Computed values

[DFT-HSE06] Co1 O2 Se2 Sr2 Zn1 (P3m1), -1.5% uniaxial strain along [11-20], other dimensions held (remark: not the ground state): lowest zone-centre optic mode frequency (negative when imaginary) = 55.19 1/cm